DFT results

According to harmonic transition-state theory on r2SCAN+rVV10//rev-vdW-DF2, the reaction Ru(C6H6)(chd)* → Ru(cyclo[CH2CHCHCHCHCH])(C6H6)* + H* on Ru(0001) (chd: 1,3-cyclohexadiene) (remark: the same calculation in rev-vdW-DF2 missed its lab check on barriers; an adsorbate's ring lies on the surface, and has nearly left its metal) has a log10 of the backward rate constant in s⁻¹ (300 °C, per site at unit coverages) of -23.8.

At the HSE06 level, Pd on Ga's site in wurtzite GaN (P63mc) (charge +1, spin 1, about C3v symmetry, nucleus: N with 3 Ga at 1.94 to 1.98 Å and 1 Pd at 2.06 Å, 2.06 Å from the atom with the most spin, mean of 3 alike) shows a net p spin on the atom (in its PAW sphere) of 0.228 electrons.

At the DD-r2SCAN level, the (C_O–Sc_Hf) defect complex in monoclinic hafnia (No. 14) (in its lowest form at each charge) (remark: not checked against measurements) shows a relaxation volume (charge +3, Fermi level at the valence band top) of 2.6 Å³, a relaxation volume (charge +3, Fermi level at the conduction band bottom) of 6.4 Å³, a slope of the formation energy with tensile biaxial strain in the (001) plane (charge +3, Fermi level at the valence band top) of -80 meV/% and a slope of the formation energy with tensile strain under uniaxial stress along [100] (charge +3, Fermi level at the valence band top) of 37 meV/%.

According to PBEsol on rescaled r2SCAN geometries, a free-standing 0.98 nm thick (0001) film of Ta2N (P-3m1) (6 atomic layers, both faces Ta-terminated and cut 1.26 Å above the next N layer, 300 K, current along [1-100]) (remark: not checked against measurements) has a ballistic conductance per width (Fermi level shifted by -0.2 eV) of 11.3 G₀/nm, a ballistic conductance per width (Fermi level shifted by -0.1 eV) of 10.3 G₀/nm, a ballistic conductance per width (Fermi level shifted by +0.1 eV) of 8.20 G₀/nm and a ballistic conductance per width (Fermi level shifted by +0.2 eV) of 8.28 G₀/nm.

According to r2SCAN+rVV10, a short-circuited CoSi2(001)/Hf0.5Zr0.5O2(001)/CoSi2(001) capacitor with a ferroelectric Pca2_1 film and Si-terminated electrodes (8 cation planes thick, ordered alloy, fluorite-type CoSi2 strained to fit the film, abrupt single-domain model, polarization counted from cubic fluorite, with 1/2 O added for each outermost cation at its top interface) (remark: not checked against measurements; the electrode is strained by up to 5.1%) has a difference between the polarities in the two interfaces' mean electron barrier (polarized up minus down) of -0.88 eV, an energy difference between the polarities (polarized up minus down) of 0.03 J/m² and a voltage on the top electrode that makes both polarities equally stable (to first order) of -0.03 V.

According to HSE06, the (Li_Al–Mg_Al) defect complex in aluminum nitride (charge -1, spin 1, about Cs symmetry) has a net spin on all the Al atoms of 0.00 electrons, a net spin on all the Li atoms of 0.07 electrons, a net spin on all the Mg atoms of 0.00 electrons and a net spin on all the N atoms of 1.92 electrons.

At the RPBE + transition-state theory with r2SCAN vibrations level, an adatom of molybdenum on the C11b MoSi2(101) surface with silicon as the topmost layer (ideal cut, lowest-energy termination) (remark: the same calculation in r2SCAN missed its lab check on pure metals' adatoms; a lower path may exist; this ideal face wouldn't be stable in equilibrium; may not be converged with the cell's size) shows a log10 of the surface mass-transport diffusivity δD in cm³/s at 100 °C (across [010], stoichiometric crystal) of -55.2, a log10 of the surface mass-transport diffusivity δD in cm³/s at 300 °C (across [010], stoichiometric crystal) of -38.8 and a log10 of the surface mass-transport diffusivity δD in cm³/s at 400 °C (across [010], stoichiometric crystal) of -34.2.

According to DD-PBE0 on HSE06 geometries, the (Bi_Si–Te_Si) defect complex in silicon (charge 0, spin 1/2, about C3v symmetry, nucleus: Si with 4 Si at 2.34 to 2.36 Å, 5.74 Å from the atom with the most spin, mean of 3 alike) (remark: probably depends on the cell's size; the isotropic part lacks core polarization) has an isotropic ²⁹Si hyperfine coupling a of -21.4 MHz and an axial ²⁹Si hyperfine coupling b (A∥ = a + 2b) of -0.35 MHz.

According to r2SCAN with half a core hole, the O atom (of those within 4 Å) whose 1s level changes most at an O vacancy (charge 0) in amorphous In-Zn oxide (In:Zn = 2:1) (remark: such values missed their lab check; a learned potential made the glass; some sites may ionize in a larger cell; some sites aren't minima in HSE06; some sites include a lasting rearrangement of the glass) has an onset of the O K-edge absorption (where the cross-section reaches 0.25 Mb, with 1 eV broadening, calibrated to ZnO's measured peak, mean over the 5 sites where it's bonded to 4 In) of 530.75 eV, a centroid of the O K-edge absorption (over 528 to 548 eV, with 1 eV broadening, calibrated to ZnO's measured peak, mean over 23 sites) of 538.12 eV, a centroid of the O K-edge absorption (over 528 to 548 eV, with 1 eV broadening, calibrated to ZnO's measured peak, lowest of 23 sites) of 537.74 eV, a centroid of the O K-edge absorption (over 528 to 548 eV, with 1 eV broadening, calibrated to ZnO's measured peak, highest of 23 sites) of 538.83 eV, a scatter (1σ) of the centroid of the O K-edge absorption (over 23 sites) of 0.24 eV and a centroid of the O K-edge absorption (over 528 to 548 eV, with 1 eV broadening, calibrated to ZnO's measured peak, mean over the 7 sites where it's bonded to 3 In) of 538.02 eV.

According to HSE06, the (Cu_Zn–Va_O) defect complex in zinc(II) oxide (net spin 1 μB at charge 0 and 0 μB at charge -1) (remark: one charge is never the lowest (negative U)) has a mass-weighted displacement ΔQ between the charge states (0/-1) of 4.60 amu^½ Å and a largest displacement of an atom between the charge states (0/-1) of 0.50 Å.

According to RPBE on r2SCAN geometries, Co diffusing by the vacancy mechanism in ScAl (No. 221) (on Sc's site, paired with a vacancy of Sc, rich limits set by the pure elements or spontaneous vacancies, ignoring other compounds) (remark: the same calculation in r2SCAN missed its lab check; the whole cell distorts, so it may depend on the cell's size; may not be converged with the cell's size; diffusion in real samples may be far faster) has an activation energy of diffusion with equilibrium vacancies (Sc-rich) of 2.22 eV and an activation energy of diffusion with equilibrium vacancies (Al-rich) of 1.36 eV.

According to HSE06, the I_P defect in InAlP2 (No. 115) has a distance from the I atom to its nearest neighbour, Al (charge +2) of 2.80 Å, a displacement of the I atom from the lattice site (charge +2) of 0.02 Å, a distance from the I atom to its nearest neighbour, Al (charge 0) of 2.78 Å and a displacement of the I atom from the lattice site (charge 0) of 0.25 Å.

At the LC-ωPBE-D3(BJ)/SMD//B3LYP-D4 level, HF2⁻-induced Si–Si cleavage of SiF3-SiH2F in water (cluster model for Si) (3 further explicit waters, etchant at 1 mol/L, associative path) (remark: this method missed its lab check) shows a Gibbs energy of the third intermediate relative to the separated reactants (adduct, 25 °C) of -17.6 kJ/mol, a Gibbs energy of the fourth transition state relative to the separated reactants (Si-Si breaks and H transfer, 25 °C) of 50.2 kJ/mol and a Gibbs energy of the product complex relative to the separated reactants (25 °C) of -161.9 kJ/mol.

According to r2SCAN+rVV10, a surface In atom (bonded to 5 O, and to O of the adsorbate; 1.6 Å below the adsorbate-free surface's top heavy atom) beside reacted acetylacetone (enol) (split into C5H7O2 (on In) and H (on O)) on bixbyite In2O3(111) fluorinated to 3.4 bridge-bonded F atoms nm⁻² (coverage 0.56 per nm²) (remark: other products may be lower) has a shortest bond length In-O of 2.11 Å, a longest bond length In-O of 2.28 Å and a bond length In-O (to the adsorbate) of 2.21 Å.

According to LAK on r2SCAN geometries, an In atom (bonded to 6 O at 2.10 to 2.27 Å) in In-Zn-O in the amorphous phase (In:Zn at. ratio 1:1) (defect-free, quenched sample 5) (remark: such values missed their lab check, which had only other elements; a learned potential made the glass) has a quadrupole coupling C_Q of ¹¹⁵In of -117 MHz.

At the r2SCAN+rVV10//rev-vdW-DF2 level, the reaction RhCl(CO)2* → Rh(CO)2* + Cl* on Si-terminated MnP-type RhSi(011) (axes b < a < c) precovered with 7.6 Cl per nm² (1.58 nm² cell) (remark: the same calculation in rev-vdW-DF2 missed its lab check on clean surfaces' barriers; the layer rearranges into a higher form than its reference, and a lower one may exist; an adsorbed state may be short-lived) shows an activation barrier from the adsorbed reactant of 0.16 eV.

At the transition-state theory on rev-vdW-DF2//r2SCAN+rVV10 level, the ligand transfer F* + Si(CH3)4 → CH3* + SiF(CH3)3, which hands CH3 to a top Hf atom (originally bonded to 6 F) on HfF4(-111) (1.78 nm² cell) (remark: r2SCAN+rVV10 missed its lab check on barriers) shows a log10 of the rate constant of crossing the barrier in s⁻¹ (from the adsorbed state, 150 °C) of -4.3, a log10 of the rate constant of crossing the barrier in s⁻¹ (from the adsorbed state, 250 °C) of -1.1 and a log10 of the rate constant of crossing the barrier in s⁻¹ (from the adsorbed state, 350 °C) of 1.0.

At the harmonic transition-state theory on RPBE//rev-vdW-DF2 level, the surface reaction CHOH_ads → CH_ads + OH_ads at the Al/Ru-terminated (110) surface of RuAl shows a log10 of the forward rate constant in s⁻¹ (200 °C) of 12.9, a log10 of the forward rate constant in s⁻¹ (300 °C) of 12.9, a log10 of the forward rate constant in s⁻¹ (400 °C) of 12.9 and a log10 of the backward rate constant in s⁻¹ (300 °C, per site at unit coverages) of 3.0.

At the ωB97M-V//ωB97X-D3(BJ) level, gas-phase ligand exchange between W(CH3)3Cl3 and Al(CH3)3 to form W(CH3)4Cl2 and Al(CH3)2Cl (remark: not checked against measurements) shows a reaction enthalpy at 298 K of -62.6 kJ/mol, a Gibbs energy of reaction at 100 °C and 1 bar of -60.9 kJ/mol, a Gibbs energy of reaction at 200 °C and 1 bar of -60.7 kJ/mol, a Gibbs energy of reaction at 300 °C and 1 bar of -60.5 kJ/mol and a Gibbs energy of reaction at 400 °C and 1 bar of -60.3 kJ/mol.

At the HSE06 on r2SCAN+rVV10 geometries level, sphalerite-type BeO with Mg occupying 8.33% of the cation sublattice (stress-free, one quasi-random Be44Mg4O48 cell) (remark: not checked against measurements) shows an energy relative to the wurtzite phase of 23.9 meV per formula unit.

At the LC-ωPBE-D3(BJ)/SMD//B3LYP-D4 level, HF-promoted aqueous Si–Br hydrolysis in Si(SiH3)3–Br (a model cluster for Si after halogen etching) (3 further explicit waters, etchant at 1 mol/L, associative path) (remark: this method missed its lab check; another of the molecules may react from a side branch more easily; rough, as its top isn't a saddle) shows a Gibbs energy barrier at 25 °C (largest rise from the reactants or any minimum reached first) of 37.9 kJ/mol and a log10 of the Eyring rate per bond in s⁻¹ (25 °C, 1 mol/L of etchant) of 6.2.

At the ωB97X-D3(BJ) level, the reactant complex of the gas-phase ligand exchange Ti(N(CH3)2)4 + SiH2Cl2 → TiH(N(CH3)2)3 + SiHCl2N(CH3)2 (singlet) shows a Ti-N distance (bond that the reaction breaks) of 2.23 Å, a Ti-N Mayer bond order (bond that the reaction breaks) of 0.38, a Si-H distance (bond that the reaction breaks) of 1.47 Å, a Si-H Mayer bond order (bond that the reaction breaks) of 0.95, a Ti-H distance (bond that the reaction forms) of 3.84 Å and a Ti-H Mayer bond order (bond that the reaction forms) of 0.00.

According to RPBE//rev-vdW-DF2, an adsorbed layer of NH3 on Al-terminated NiAl(100) (1.0 nm² cell) (remark: not checked against measurements) has a mean adsorption energy per adsorbate (negative if bound) (7.0 per nm²) of -0.39 eV and a mean adsorption energy per adsorbate (negative if bound) (8.0 per nm²) of -0.26 eV.

According to ωB97M-V/C-PCM//B3LYP-D4, the aqueous cleavage of the Si-O bond of SiF3-OSiH3 (a cluster model of SiO2) by F⁻ (4 further explicit waters, etchant at 1 mol/L, associative path) (remark: this method missed its lab check) has a Gibbs energy barrier at 25 °C (largest rise from the reactants or any minimum reached first) of 38.7 kJ/mol and a log10 of the Eyring rate per bond in s⁻¹ (25 °C, 1 mol/L of etchant) of 6.0.

According to ωB97M-V//r2SCAN+rVV10, the reaction O-H* + O-SnBr3* → (O)2SnBr2* + HBr (later ligand exchange; following O-H* + SnBr4 → O-SnBr3* + HBr; the grafted Sn is bonded to one O and one OH of the surface) on hydroxylated rutile SnO2(110) with terminal OH at 4.7 nm⁻² and bridging OH at 4.7 nm⁻² (1.29 nm² cell) (remark: not checked against measurements; sensitive to the slab's thickness) has a reaction energy (to the separated products) of 1.41 eV, a reaction energy (to the adsorbed products, before desorption) of 1.12 eV and a desorption energy of the gaseous product of 0.29 eV.

According to r2SCAN + harmonic transition-state theory, a Si dangling bond (backed by three Si, a centre of the Pb family) near the interface of SiO2 on biaxially strained Si0.75Ge0.25(110) (in-plane lattice constant of Si) (0.7 Å into the Si0.75Ge0.25 from interface 2, total charge 0, reaction: Si-H → H in one of that atom's back bonds) (remark: one path at one site in one model; only H's modes are counted, with one too many at the saddle; no tunnelling; the same calculation in HSE06 missed its lab check) has a kinetic isotope effect on the forward rate, hydrogen over deuterium (at 125 °C) of 1.2 and a kinetic isotope effect on the forward rate, hydrogen over deuterium (at 400 °C) of 1.1.

According to HSE06, an interstitial H atom near the interface of a GeO2 layer on Ge(111) (2.2 Å into the amorphous GeO2 from interface 1, bonded to 1 O at charge +1, bonded to 1 O at charge -1) (remark: one site in one model; includes a wider rearrangement of the stack; the H stays a proton, with its electrons on the stack's own atoms; this method missed its lab check) has a transition level above valence band of Ge (+1/-1) of 0.63 eV, a transition level below conduction band of Ge (+1/-1) of 0.03 eV, a transition level above valence band of amorphous GeO2 (+1/-1) of 4.00 eV and a transition level below conduction band of amorphous GeO2 (+1/-1) of 1.19 eV.

At the harmonic transition-state theory on r2SCAN+rVV10//rev-vdW-DF2 level, the reaction Al(CH3)* → Al* + CH3* on Al-terminated Al3Ti(110) precovered with 5.7 Al(CH3) per nm² (1.4 nm² cell) (remark: the same calculation in rev-vdW-DF2 missed its lab check on clean surfaces' barriers; the layer has a lower arrangement that the search missed; the barrier may be too high, as the path starts above the reactants' lowest state; the saddle has no imaginary mode on a rigid slab; the search may have missed a lower arrangement of the layer) shows a log10 of the forward rate constant in s⁻¹ (200 °C) of 3.5, a log10 of the forward rate constant in s⁻¹ (300 °C) of 5.0 and a log10 of the forward rate constant in s⁻¹ (400 °C) of 6.0.

At the PBEsol ΔSCF on r2SCAN+rVV10 geometries level, an F atom (in a molecule with no bond to the surface; bonded to S; F-S 1.55 Å; one of 2 alike) of intact adsorbed SF4 on am-Al2O3 with a surface OH concentration of 7.2 per nm² (coverage 0.90 per nm²) (remark: not checked against measurements; one small patch, and a learned potential made the glass; the surface is metastable, as it has a lower form; partly dissociated, with a bond stretched by over 18%; at best metastable, as a reacted form is lower; less sure, as electrons probably drifted into a level that the hole pulls down) shows a core-level F 1s binding-energy shift (relative to F bonded to S in gaseous SF4, F-S 1.56 Å) of -0.59 eV.

According to RPBE//rev-vdW-DF2, *CHCHN → *C2H2 + *N on Ni2Al3(10-11) (Al-terminated) (remark: not checked against measurements) has a reaction energy (each species adsorbed separately) of -0.97 eV.

At the rev-vdW-DF2//r2SCAN+rVV10 level, the etch step *La + *OH + HF(g) → *La-F + H2O(g) (HF turning OH into H2O) on hydroxylated hexagonal La2O3(0001), with 10.0 OH per nm² (1.20 nm² cell) (remark: not checked against measurements; a higher saddle may lie on the way; the saddle covers only a later part of the step; the saddle covers only part of the step; the surface has many forms, and lower ones may exist; the surface is metastable, as it has a lower form) shows a reverse barrier (from the adsorbed products) of 0.09 eV.

At the optB86b-vdW on r2SCAN geometries level, Sb diffusing by the vacancy mechanism in dinickel silicide (No. 62) (starting from Sb on Ni's site and a vacancy of Ni, whose lowest pair has Sb moved to Si's site, axes b < a < c) (remark: the same calculation in r2SCAN missed its lab check; an upper bound) shows an activation energy of diffusion at a fixed vacancy concentration of 0.78 eV.